[SevenNet-l3i5 (machine-learned potential)] PtGdZnGe2 [I-4m2, #119], in the unit cell of MgGdPtGe2: lowest q = 0 optical phonon frequency ν_opt (minus sign if imaginary) = -42.38 cm-1
[BEEF-vdW] Co3RhPd [Cmmm, #65]: density of states N(E) averaged over approximately EF ± 0.4 eV = 1.221 states/eV per atom, spin polarization P close to the Fermi level = -45.19 %, highest spin moment of any atom = 1.827 Bohr magnetons
[r2SCAN meta-GGA] CdCaSrAsSb [Cmc2_1, #36]: atomic volume = 30 Å³/atom
[r2SCAN meta-GGA] PdLiKO2 [C2/m, #12]: lowest q = 0 optical phonon frequency ν_opt (minus sign if imaginary) = -37.04 cm-1